First-principles data

When tetragonal TiVO4(100) (P-421m) (6.8 Å slab) is calculated with r²SCAN, the work function φ is 5.56 eV.

We ran DFT-LDA on trigonal ordered W0.5Mo0.5N(11-20) (P3m1) (4.3 Å slab) and found that its work function φ is 3.91 eV.

We ran GGA-PBEsol on a (001) slab of vanadium dioxide(R) (4.2 Å slab) and found that its work function φ is 4.78 eV. Measurements on VO2 (P21/c) find a work function of 4.81 eV.

When the (11-20) surface of WC-type TaC (P-6m2) (7.6 Å film) is calculated with GGA-PBEsol, the work function φ is 3.76 eV. Experimentally, TaC (Fm-3m) has a work function of 3.8 eV.

We ran DFT-LDA on an isolated sheet of monoclinic ReWS4 (Pm) (layer count 2) and found that its work function φ is 4.54 eV.

We ran DFT-LDA on tetragonal ScGaAl2P4(110) (P4/mmm) (12.9 Å slab) and found that its work function φ is 4.87 eV.

We ran WC on the (100) surface of W2MoSi6 (Fmmm) (6.8 Å film) and found that its work function φ is 4.24 eV.

When orthorhombic TaWN2(100) (Imm2) (4.4 Å slab) is calculated with GGA-PBEsol, the work function φ is 3.87 eV.

When gamma′-WCo3(111) (8.3 Å slab) is calculated with GGA-PBE, the work function φ is 5.13 eV.

We ran GGA-PBE on orthorhombic Ta2NbN3(010) (Amm2) (7.3 Å slab) and found that its work function φ is 4.33 eV.

We ran r²SCAN+rVV10 on monoclinic Nb2Cr2CN(010) (P21/m) (7.6 Å slab) (remark: doubtful) and found that its work function φ is 4.03 eV.

When a film, in (010) orientation, of TiPtSi2 (thickness ≈ 9 Å, indices referred to the ordered cell) is calculated with GGA-PBEsol, the work function φ is 4.83 eV.

When a sheet of In2SbBi (P4mm) (4 layers) is calculated with vdW-DF-cx (remark: doubtful), the work function φ is 4.13 eV.

When the (110) surface of HfZr2N3 (I4/mmm) (9.2 Å film) is calculated with GGA-PBE, the work function φ is 2.15 eV.

When the (010) surface of Nb6AsP5 (Imm2) (5.0 Å film) is calculated with GGA-PBE, the work function φ is 4.57 eV.

We ran GGA-PBE on monoclinic Nb4V2C3N3(100) (C2/m) (9.1 Å slab) and found that its work function φ is 3.86 eV.

When B1 cadmium sulphide(001) (13.5 Å slab) is calculated with GGA-PBEsol (remark: doubtful), the work function φ is 5.12 eV. As measured, CdS (P63mc) has a work function of 5.01 eV.

When the (10-10) surface of CaAgP (P-62m) (12.0 Å film) is calculated with GGA-PBEsol (remark: doubtful), the work function φ is 2.54 eV.

We ran r²SCAN+SOC on tetragonal ThRhSi3(100) (I4mm) (8.5 Å slab) and found that its work function φ is 3.87 eV.

When the (11-20) surface of Si2CGe (R3m) (10.0 Å film) is calculated with GGA-PBE, the work function φ is 4.45 eV.

We ran r²SCAN on tetragonal PdPb2(101) (I4/mcm) (11.1 Å slab) and found that its work function φ is 4.03 eV.

We ran GGA-PBEsol on hexagonal ordered WGe0.5Si0.5(11-20) (P-6m2) (9.4 Å slab) and found that its work function φ is 4.60 eV.

We ran DFT-LDA on trigonal InBSb2(11-20) (P3m1) (6.1 Å slab) (remark: doubtful) and found that its work function φ is 4.02 eV.

When cubic Li2RhGa(110) (F-43m) (6.3 Å slab) is calculated with GGA-PBE, the work function φ is 3.69 eV.

We ran GGA-PBE on monoclinic Ti2PtNiSi2(010) (P21/m) (5.6 Å slab) and found that its work function φ is 4.41 eV.

When hexagonal CoAgCu2(11-20) (P-6m2) (7.8 Å slab) is calculated with vdW-DF-C09, the work function φ is 4.29 eV.

We ran GGA-PBE on orthorhombic HfTiN(010) (Pmn21) (10.3 Å slab) and found that its work function φ is 3.67 eV.

When the (010) surface of HfWO4 (Cmmm) (10.5 Å film) is calculated with r²SCAN, the work function φ is 3.21 eV.

When monoclinic Na6ZnSn2(010) (C2/m) (8.1 Å slab) is calculated with GGA-PBE, the work function φ is 3.17 eV.

We ran GGA-PBE on an isolated sheet of 1T-platinum diselenide (P-3m1) (layer count 3) and found that its work function φ is 4.71 eV.

When orthorhombic ordered Hf0.5Ti0.5Si(100) (Pmn21) (7.4 Å slab) is calculated with revPBE, the work function φ is 3.43 eV.

When FeSi-type ruthenium monosilicide(001) (P213) (7.1 Å slab) is calculated with GGA-PBE, the work function φ is 4.69 eV.